Computed values

## La3ScAl4O12 in Im-3m
r2SCAN results
remark: doubtful: the cell and its end members may not have kept one structure
enthalpy of mixing ΔH_mix from the Pm-3m end members LaAlO3 and ScAlO3: 13.18 meV atom⁻¹